1. Sn3Se4 (C2/m): DFT-PBEsol density of states within about 0.2 eV of the Fermi level 0.387 states/eV per atom, shear modulus (Hill average) 13.76 GPa, Young's modulus (Hill average) 37.30 GPa, Poisson's ratio (Hill average) 0.356, longitudinal speed of sound in a polycrystal 3.243 km/s, transverse speed of sound in a polycrystal 1.534 km/s
2. gamma-indium monoselenide (R3m, rhombohedral), uniaxial strain ∥ [11$\bar{2}$0]: -2.4%, transverse dimensions constant: DFT (LDA) energy relative to the unstrained cell 3.765 meV/atom, uniaxial stress, positive in tension -1.827 GPa
3. KAuSe2O8 (P-1): DFT-r2SCAN (remark: doubtful: the cell's symmetry or starting geometry may have kept it from a lower structure) volume 18 Å³ per atom
4. Ti5Pt3 (Im-3m): DFT-r2SCAN volume 16 Å³ per atom
5. trigonal Al$_{3}$PAs$_{2}$ (P3m1, trigonal), ε$_{biax}$ = +0.8% in the (0001) plane: DFT-HSE06 theoretical smallest direct gap 2.941 eV
6. hexagonal Mg$_{2}$AgAl (P6$_{3}$/mmc, hexagonal): DFT-r2SCAN volume 19 Å³ per atom
7. monoclinic ordered Al$_{0.25}$In$_{0.75}$Se$_{2}$ (Cm, monoclinic): r2SCAN+D3(BJ)+SOC (remark: doubtful: it includes the strain energy of another functional's geometry) formation energy -0.6 eV per atom
8. rhombohedral GePTe$_{3}$ (R$\bar{3}$, rhombohedral), ε$_{biax}$ = +3% in the (0001) plane: PET-OMAD-S+D3(BJ) (machine-learned potential) (remark: without LO-TO splitting) highest zone-center phonon 285 cm⁻¹
9. cubic MgPd$_{2}$Cu (Fm$\bar{3}$m, cubic): DFT-PBEsol elastic constant C44 90.31 GPa, Drude plasma energy (mean over directions) 5.574 eV, resistivity times mean free path, ρλ (mean over directions) 15.09 10⁻¹⁶ Ω m², Poisson's ratio (Hill average) 0.329, longitudinal speed of sound in a polycrystal 4.905 km/s, transverse speed of sound in a polycrystal 2.474 km/s
10. tetragonal Zr$_{2}$TiCu (P4$_{2}$/mmc, tetragonal): DFT-HSE06 (remark: doubtful: it includes the strain energy of another functional's geometry) formation energy 0.1 eV per atom
11. RhPt5 (Cmmm), +1.5% biaxial strain in the (010) plane: DFT-r2SCAN volume 15 Å³ per atom
12. Hg2Zn2STe3 (Pm): DFT-HSE06 volume 30 Å³ per atom